DFT results

optB88-vdW//rev-vdW-DF2 gives BOC(CF3)(CHC(CF3)(O)) adsorbed on Ru(0001) (remark: the same calculation in rev-vdW-DF2 missed its lab check) a formation energy against BH₃(g), H₂O(g), CH₄(g), HF(g) and H₂(g) of 5.85 eV.
r2SCAN+rVV10//rev-vdW-DF2 predicts that COOH(ads) on Br-precovered Mo(110) with an Br areal density of 5.3 × 10^14 cm⁻² (simulation cell of 1.12 nm² in the surface plane) (remark: the same calculation in rev-vdW-DF2 missed its lab check on clean surfaces; the layer rearranges into a higher form than its reference, and a lower one may exist) has a reaction energy to form it from the gases H₂O, CH₄ and H₂ of 0.98 eV and an E_ads − E_ads(clean surface), positive if weaker of 0.37 eV.
HISS predicts that F_O in amorphous Ga-Zn oxide (Ga:Zn = 1:1) (on a threefold O site with Ga neighbors at 1.88, 1.88 and 1.97 Å in the pristine host, Fermi energy at the conduction band edge, with respect to ½F₂ and ½O₂) (remark: a learned potential made the glass; not checked against measurements; one site in one model) has a formation energy of the defect in the +1 charge state of 0.93 eV and a formation energy of the defect in the -1 charge state of 0.42 eV.
r2SCAN+rVV10//rev-vdW-DF2 predicts that N adatom on Rh(111) precovered with 2.0 CN per nm² (simulation cell of 1.01 nm² in the surface plane) (remark: the same calculation in rev-vdW-DF2 missed its lab check on clean surfaces; the slab's lower magnetic state isn't used) has a formation energy (reference species: NH₃(g), H₂(g)) of 0.42 eV and an E_ads − E_ads(clean surface), positive if weaker of 0.08 eV.
rev-vdW-DF2 predicts that Ni(CH₃N(CH₃)CH₂CHN(CH₃)CH₃) adspecies on the Si-terminated (111) surface of NiSi₂ (remark: this method missed its lab check) has a formation energy ΔEf with respect to solid nickel and gaseous CH₄, NH₃ and H₂ of 4.20 eV.
r2SCAN predicts that the N₂ interstitial in amorphous InGaZnO₄ (at a site beside a void where it rests at charge 0 as an N2 molecule, with N bonded to Zn at 2.20 Å, and N bonded to In at 2.60 Å, Fermi level at the conduction band minimum, against N2 gas) (remark: a learned potential made the glass; not checked against measurements; without dispersion; one site in one model) has a formation energy of the defect in the 0 charge state of 1.45 eV.
RPBE//rev-vdW-DF2 predicts that Al(N(CH₃)₂)Cl(ads) on NiAl(110) (Al/Ni-terminated) (remark: the same calculation in rev-vdW-DF2 missed its lab check) has a formation energy with Al(s), CH₄(g), NH₃(g), HCl(g) and H₂(g) as reference species of 0.06 eV.
HSE06 predicts that F_O in amorphous In-Ga-Zn-O (In:Ga:Zn = 5:1:3) (mean over sites, EF = Ec, versus ½F₂ and ½O₂) (remark: a learned potential made the glass; not checked against measurements; some sites trap no further electrons) has a formation energy of the defect in the +1 charge state of -1.22 eV.